{"formula": "Ac3LiO9Ru2", "sg": "P-3m1, #164", "xc": "DFT (r2SCAN)", "μ0M [T]": 0.25, "spin polarization P at the Fermi energy [%]": -100}